DFT (PBEsol) predicts that FeMn in No. 129 ((001) plane strained biaxially by -1.5%) has a lattice strain perpendicular to the (001) planes of 2.130 %.

DFT (PBEsol) predicts that ordered Zr0.75Hf0.25O2 in No. 115 ((001) plane strained biaxially by +2%) has a lattice strain perpendicular to the (001) planes of -0.756 %.

DFT (PBEsol) predicts that ordered In0.5Ga0.5Te in No. 140 ((001) plane strained biaxially by +2.4%) has a lattice strain perpendicular to the (001) planes of -1.230 %.

DFT (PBE) gives ordered Mg0.5Zn0.5O in No. 115 ((001) plane strained biaxially by +1.5%) a lattice strain perpendicular to the (001) planes of -2.357 %.

DFT (PBE) predicts that Co2Fe2N in No. 123 ((001) plane strained biaxially by +0.8%) has a lattice strain perpendicular to the (001) planes of -0.499 %.

DFT (PBE) predicts that Zn3SiO5 in No. 129 ((001) plane strained biaxially by +0.5%) has a lattice strain perpendicular to the (001) planes of -0.512 %.

DFT (LDA) predicts that GaMn2CrN in No. 123 ((001) plane strained biaxially by -1%) has a lattice strain perpendicular to the (001) planes of 0.524 %.

rev-vdW-DF2 gives CuSn5O6 in P4mm (-1.2% biaxial strain in the (001) plane) a lattice strain perpendicular to the (001) planes of 1.119 %.